DFT results

According to r2SCAN+rVV10, the reaction C8H17S* + H2O → OctSH + OH* at a full inhibitor layer of 1-octanethiol (bound by OctSH + OH* → C8H17S* + H2O; 4.2 per nm²) on OH-terminated amorphous HfO2 (6.7 OH nm⁻²) (slab cell with a surface area of 1.19 nm²) (remark: one patch of a glass that a learned potential made) has a d(O–Hf) of the new bond in the product of 2.16 Å.